Task: estimate the PBEsol result for MgCuAgTiS<sub>4</sub> in I-4.
Answer: elastic tensor component C<sub>33</sub> 87.15 GPa, elastic tensor component C<sub>44</sub> 19.46 GPa, highest Γ-point phonon frequency of the simulation cell 414.6 cm^-1, MgAg<sub>2</sub>TiS<sub>4</sub>–MgCu<sub>2</sub>TiS<sub>4</sub> mixing energy (I-4 endmembers as reference) -1.920 meV/atom, Poisson's ratio (Voigt–Reuss–Hill average) 0.402 and longitudinal sound velocity v<sub>l</sub> (polycrystalline) 4.997 km s⁻¹

Q: What does PBEsol give for LaAg2SnGe in I4mm?
A: The elastic tensor component C<sub>33</sub> is 131.1 GPa, the elastic tensor component C<sub>44</sub> is 49.81 GPa, the Poisson's ratio (Voigt–Reuss–Hill average) is 0.293, the longitudinal sound velocity v<sub>l</sub> (polycrystalline) is 4.109 km s⁻¹, the polycrystalline shear wave velocity is 2.223 km s⁻¹ and the Θ<sub>D</sub> (elastic) is 263.7 K.

Task: estimate the HSE06 result for Zr<sub>2</sub>V<sub>3</sub>Al in R-3m.
Answer: elastic tensor component C<sub>33</sub> 208.9 GPa, elastic tensor component C<sub>44</sub> 44.22 GPa and Poisson's ratio (Voigt–Reuss–Hill average) 0.412

Q: What does PBEsol give for RbLiPbCl<sub>6</sub> in P312?
A: The elastic tensor component C<sub>33</sub> is 15.53 GPa, the elastic tensor component C<sub>44</sub> is 6.45 GPa, the Poisson's ratio (Voigt–Reuss–Hill average) is 0.314, the longitudinal sound velocity v<sub>l</sub> (polycrystalline) is 2.593 km s⁻¹, the polycrystalline shear wave velocity is 1.350 km s⁻¹ and the Θ<sub>D</sub> (elastic) is 144.2 K.

Task: estimate the PBEsol result for VIr<sub>3</sub> in P6<sub>3</sub>/mmc.
Answer: elastic tensor component C<sub>33</sub> 708.5 GPa, elastic tensor component C<sub>44</sub> 176.4 GPa, Poisson's ratio (Voigt–Reuss–Hill average) 0.252, longitudinal sound velocity v<sub>l</sub> (polycrystalline) 5.772 km s⁻¹, polycrystalline shear wave velocity 3.322 km s⁻¹ and Θ<sub>D</sub> (elastic) 459.9 K

Task: estimate the PBEsol result for Y<sub>4</sub>ZnC<sub>2</sub>Bi in P-6m2.
Answer: elastic tensor component C<sub>33</sub> 95.26 GPa, elastic tensor component C<sub>44</sub> 23.41 GPa, Poisson's ratio (Voigt–Reuss–Hill average) 0.326, longitudinal sound velocity v<sub>l</sub> (polycrystalline) 4.258 km s⁻¹, polycrystalline shear wave velocity 2.164 km s⁻¹ and Θ<sub>D</sub> (elastic) 261.1 K

Q: What does PBEsol give for YScZnIn in P4<sub>2</sub>/mmc?
A: The elastic tensor component C<sub>33</sub> is 91.04 GPa, the elastic tensor component C<sub>44</sub> is 59.52 GPa, the Poisson's ratio (Voigt–Reuss–Hill average) is 0.285, the longitudinal sound velocity v<sub>l</sub> (polycrystalline) is 4.464 km s⁻¹, the polycrystalline shear wave velocity is 2.449 km s⁻¹ and the Θ<sub>D</sub> (elastic) is 290.1 K.

Q: What does PBEsol give for AgCuSn in I4/mmm?
A: The elastic tensor component C<sub>33</sub> is 166.7 GPa, the elastic tensor component C<sub>44</sub> is 9.50 GPa, the Poisson's ratio (Voigt–Reuss–Hill average) is 0.399, the longitudinal sound velocity v<sub>l</sub> (polycrystalline) is 3.590 km s⁻¹, the polycrystalline shear wave velocity is 1.470 km s⁻¹ and the Θ<sub>D</sub> (elastic) is 189.6 K.

Task: estimate the PBEsol result for Ba<sub>8</sub>Sr<sub>6</sub>Ir in R-3.
Answer: elastic tensor component C<sub>33</sub> 25.44 GPa, elastic tensor component C<sub>44</sub> 5.66 GPa, Poisson's ratio (Voigt–Reuss–Hill average) 0.249, longitudinal sound velocity v<sub>l</sub> (polycrystalline) 2.302 km s⁻¹, polycrystalline shear wave velocity 1.330 km s⁻¹ and Θ<sub>D</sub> (elastic) 116.8 K

Task: estimate the PBEsol result for Cu<sub>2</sub>SiSe<sub>4</sub> in I-42m.
Answer: elastic tensor component C<sub>33</sub> 73.28 GPa, elastic tensor component C<sub>44</sub> 21.15 GPa, Poisson's ratio (Voigt–Reuss–Hill average) 0.360, longitudinal sound velocity v<sub>l</sub> (polycrystalline) 3.358 km s⁻¹, polycrystalline shear wave velocity 1.570 km s⁻¹ and Θ<sub>D</sub> (elastic) 190.5 K

Q: What does PBEsol give for Y<sub>4</sub>SnC<sub>2</sub>Bi in P-6m2?
A: The elastic tensor component C<sub>33</sub> is 154.8 GPa, the elastic tensor component C<sub>44</sub> is 45.39 GPa, the Poisson's ratio (Voigt–Reuss–Hill average) is 0.254, the longitudinal sound velocity v<sub>l</sub> (polycrystalline) is 4.741 km s⁻¹, the polycrystalline shear wave velocity is 2.723 km s⁻¹ and the Θ<sub>D</sub> (elastic) is 321.6 K.

Task: estimate the PBEsol result for Ni2HfGe2 in I4/mmm.
Answer: elastic tensor component C<sub>33</sub> 255.6 GPa, elastic tensor component C<sub>44</sub> 66.50 GPa, Poisson's ratio (Voigt–Reuss–Hill average) 0.355, longitudinal sound velocity v<sub>l</sub> (polycrystalline) 4.853 km s⁻¹, polycrystalline shear wave velocity 2.303 km s⁻¹ and Θ<sub>D</sub> (elastic) 317.9 K

Q: What does PBEsol give for BaNi2Ge in P63/mmc?
A: The elastic tensor component C<sub>33</sub> is 110.0 GPa, the elastic tensor component C<sub>44</sub> is 12.16 GPa, the Poisson's ratio (Voigt–Reuss–Hill average) is 0.327, the longitudinal sound velocity v<sub>l</sub> (polycrystalline) is 4.116 km s⁻¹, the polycrystalline shear wave velocity is 2.085 km s⁻¹ and the Θ<sub>D</sub> (elastic) is 256.6 K.

Q: What does PBEsol+D3(BJ) give for Mg3CuAl3Ge2 in P-62m?
A: The elastic tensor component C<sub>33</sub> is 156.1 GPa, the elastic tensor component C<sub>44</sub> is 45.30 GPa, the Poisson's ratio (Voigt–Reuss–Hill average) is 0.247, the longitudinal sound velocity v<sub>l</sub> (polycrystalline) is 6.069 km s⁻¹, the polycrystalline shear wave velocity is 3.517 km s⁻¹ and the Θ<sub>D</sub> (elastic) is 456.3 K.

Q: What does PBEsol give for TaNbC2 in R3m?
A: The elastic tensor component C<sub>33</sub> is 676.1 GPa, the elastic tensor component C<sub>44</sub> is 217.6 GPa, the Poisson's ratio (Voigt–Reuss–Hill average) is 0.226, the longitudinal sound velocity v<sub>l</sub> (polycrystalline) is 7.422 km s⁻¹, the polycrystalline shear wave velocity is 4.418 km s⁻¹ and the Θ<sub>D</sub> (elastic) is 651.2 K.

Q: What does r2SCAN give for KYTe4 in P4/nbm?
A: The elastic tensor component C<sub>33</sub> is 35.27 GPa, the elastic tensor component C<sub>44</sub> is 11.91 GPa, the Poisson's ratio (Voigt–Reuss–Hill average) is 0.240, the longitudinal sound velocity v<sub>l</sub> (polycrystalline) is 3.201 km s⁻¹, the polycrystalline shear wave velocity is 1.871 km s⁻¹ and the Θ<sub>D</sub> (elastic) is 189.8 K.

Task: estimate the PBEsol result for SrAuCuSi<sub>2</sub> in I-4m2.
Answer: elastic tensor component C<sub>33</sub> 174.1 GPa, elastic tensor component C<sub>44</sub> 62.29 GPa, Poisson's ratio (Voigt–Reuss–Hill average) 0.273, longitudinal sound velocity v<sub>l</sub> (polycrystalline) 4.740 km s⁻¹, polycrystalline shear wave velocity 2.650 km s⁻¹ and Θ<sub>D</sub> (elastic) 334.4 K

Q: What does PBEsol give for Ta2Ni3Al in P63/mmc?
A: The elastic tensor component C<sub>33</sub> is 400.8 GPa, the elastic tensor component C<sub>44</sub> is 87.13 GPa, the Poisson's ratio (Voigt–Reuss–Hill average) is 0.289, the longitudinal sound velocity v<sub>l</sub> (polycrystalline) is 5.515 km s⁻¹, the polycrystalline shear wave velocity is 3.006 km s⁻¹ and the Θ<sub>D</sub> (elastic) is 424.1 K.

Q: What does PBEsol give for Y<sub>3</sub>PdZn<sub>3</sub>Si<sub>2</sub> in P-62m?
A: The elastic tensor component C<sub>33</sub> is 151.7 GPa, the elastic tensor component C<sub>44</sub> is 83.04 GPa, the Poisson's ratio (Voigt–Reuss–Hill average) is 0.273, the longitudinal sound velocity v<sub>l</sub> (polycrystalline) is 5.140 km s⁻¹, the polycrystalline shear wave velocity is 2.870 km s⁻¹ and the Θ<sub>D</sub> (elastic) is 359.2 K.

Q: What does PBEsol give for Sc<sub>2</sub>Rh<sub>4</sub>ZnSn in R-3m?
A: The elastic tensor component C<sub>33</sub> is 302.2 GPa, the elastic tensor component C<sub>44</sub> is 73.98 GPa, the Poisson's ratio (Voigt–Reuss–Hill average) is 0.299, the longitudinal sound velocity v<sub>l</sub> (polycrystalline) is 5.535 km s⁻¹, the polycrystalline shear wave velocity is 2.963 km s⁻¹ and the Θ<sub>D</sub> (elastic) is 397.1 K.

Q: What does HSE06 give for Nb<sub>2</sub>V<sub>3</sub>Rh in P6<sub>3</sub>/mmc?
A: The elastic tensor component C<sub>33</sub> is 394.3 GPa, the elastic tensor component C<sub>44</sub> is 79.06 GPa and the Poisson's ratio (Voigt–Reuss–Hill average) is 0.332.

Task: estimate the r2SCAN result for CdZnSiGeAs<sub>4</sub> in I-4.
Answer: elastic tensor component C<sub>33</sub> 98.38 GPa, elastic tensor component C<sub>44</sub> 50.75 GPa, CdZnSi<sub>2</sub>As<sub>4</sub>–CdZnGe<sub>2</sub>As<sub>4</sub> mixing energy (I-4 endmembers as reference) 1.959 meV/atom, Poisson's ratio (Voigt–Reuss–Hill average) 0.264, longitudinal sound velocity v<sub>l</sub> (polycrystalline) 4.814 km s⁻¹ and polycrystalline shear wave velocity 2.727 km s⁻¹

Q: What does PBEsol give for RhAu3Cu4 in C2/m (remark: doubtful: it relaxed to a cell whose proportions differ from the given one's by over 8%)?
A: The elastic tensor component C<sub>33</sub> is 193.9 GPa, the elastic tensor component C<sub>44</sub> is 93.82 GPa, the Poisson's ratio (Voigt–Reuss–Hill average) is 0.369, the longitudinal sound velocity v<sub>l</sub> (polycrystalline) is 4.213 km s⁻¹, the polycrystalline shear wave velocity is 1.918 km s⁻¹ and the Θ<sub>D</sub> (elastic) is 268.8 K.

Task: estimate the PBEsol result for Hf<sub>4</sub>MoGe<sub>3</sub> in I4/mcm.
Answer: elastic tensor component C<sub>33</sub> 285.9 GPa, elastic tensor component C<sub>44</sub> 45.99 GPa, Poisson's ratio (Voigt–Reuss–Hill average) 0.300, longitudinal sound velocity v<sub>l</sub> (polycrystalline) 4.624 km s⁻¹, polycrystalline shear wave velocity 2.471 km s⁻¹ and Θ<sub>D</sub> (elastic) 316.4 K

Task: estimate the PBEsol result for HfTiPdCu in P4mm.
Answer: elastic tensor component C<sub>33</sub> 214.3 GPa, elastic tensor component C<sub>44</sub> 93.15 GPa, Poisson's ratio (Voigt–Reuss–Hill average) 0.310, longitudinal sound velocity v<sub>l</sub> (polycrystalline) 4.789 km s⁻¹, polycrystalline shear wave velocity 2.512 km s⁻¹ and Θ<sub>D</sub> (elastic) 333.9 K

Q: What does PBEsol give for Hf<sub>2</sub>Ta<sub>2</sub>NbC<sub>5</sub> in I4/mmm?
A: The elastic tensor component C<sub>33</sub> is 685.4 GPa, the elastic tensor component C<sub>44</sub> is 184.7 GPa, the Poisson's ratio (Voigt–Reuss–Hill average) is 0.207, the longitudinal sound velocity v<sub>l</sub> (polycrystalline) is 6.831 km s⁻¹, the polycrystalline shear wave velocity is 4.150 km s⁻¹ and the Θ<sub>D</sub> (elastic) is 606.4 K.

Task: estimate the PBEsol result for La<sub>8</sub>GeSe<sub>4</sub>S<sub>3</sub> in R-3m.
Answer: elastic tensor component C<sub>33</sub> 109.6 GPa, elastic tensor component C<sub>44</sub> 64.69 GPa and Poisson's ratio (Voigt–Reuss–Hill average) 0.280

Q: What does PBEsol give for FrCrSe<sub>2</sub> in R3m?
A: The elastic tensor component C<sub>33</sub> is 96.63 GPa, the elastic tensor component C<sub>44</sub> is 25.40 GPa, the maximum spin magnetic moment on a single atom is 3.013 μ_B, the Poisson's ratio (Voigt–Reuss–Hill average) is 0.261, the longitudinal sound velocity v<sub>l</sub> (polycrystalline) is 3.502 km s⁻¹ and the polycrystalline shear wave velocity is 1.992 km s⁻¹.

Q: What does PBEsol give for In3P2As in P63mc?
A: The elastic tensor component C<sub>33</sub> is 123.3 GPa, the elastic tensor component C<sub>44</sub> is 24.52 GPa, the Poisson's ratio (Voigt–Reuss–Hill average) is 0.294, the Vickers hardness H<sub>V</sub> from an empirical formula is 4.516 GPa, the longitudinal sound velocity v<sub>l</sub> (polycrystalline) is 4.500 km s⁻¹ and the polycrystalline shear wave velocity is 2.430 km s⁻¹.

Q: What does PBEsol give for Ba<sub>2</sub>Cu<sub>3</sub>Se<sub>2</sub>O<sub>2</sub> in I4/mmm?
A: The elastic tensor component C<sub>33</sub> is 88.04 GPa, the elastic tensor component C<sub>44</sub> is 36.79 GPa, the Poisson's ratio (Voigt–Reuss–Hill average) is 0.270, the longitudinal sound velocity v<sub>l</sub> (polycrystalline) is 4.247 km s⁻¹, the polycrystalline shear wave velocity is 2.384 km s⁻¹ and the Θ<sub>D</sub> (elastic) is 302.5 K.

Task: estimate the PBEsol result for Zr4InGeN2 in P-6m2.
Answer: elastic tensor component C<sub>33</sub> 243.3 GPa, elastic tensor component C<sub>44</sub> 102.8 GPa, Poisson's ratio (Voigt–Reuss–Hill average) 0.276, longitudinal sound velocity v<sub>l</sub> (polycrystalline) 5.967 km s⁻¹, polycrystalline shear wave velocity 3.320 km s⁻¹ and Θ<sub>D</sub> (elastic) 434.5 K

Task: estimate the PBEsol result for BaIr2PdGa4 in R-3m.
Answer: elastic tensor component C<sub>33</sub> 116.6 GPa, elastic tensor component C<sub>44</sub> 45.29 GPa, Poisson's ratio (Voigt–Reuss–Hill average) 0.287, longitudinal sound velocity v<sub>l</sub> (polycrystalline) 3.959 km s⁻¹, polycrystalline shear wave velocity 2.165 km s⁻¹ and Θ<sub>D</sub> (elastic) 271.5 K